First-principles data

According to rev-vdW-DF2, SiHI2 adsorbed on Ni/Si-terminated NiSi(111) precovered with 1.9 Me-amd per nm² (1.54 nm² cell, Me-amd: N,N'-dimethylacetamidinate) (remark: the layer rearranges into a higher form than its reference, and a lower one may exist; the search may have missed a lower arrangement of the layer) has a shortest adsorbate-to-substrate Si–Ni bond distance of 2.35 angstrom, a shortest adsorbate-surface Si-Si bond length of 2.45 angstrom, a d_max(I-Si) within the adsorbate of 2.66 angstrom and an intra-adsorbate Si–H bond length of 1.50 angstrom.

At the rev-vdW-DF2 level, SiH3 adsorbed on Ni-terminated δ-Ni2Si(100) (axes b < a < c) precovered with 22.9 Ni per nm² (1.05 nm² cell) shows a shortest adsorbate-to-substrate Si–Ni bond distance of 2.24 angstrom, a shortest adsorbate-to-substrate H–Ni bond distance of 1.58 angstrom and a d_max(Si-H) within the adsorbate of 1.70 angstrom.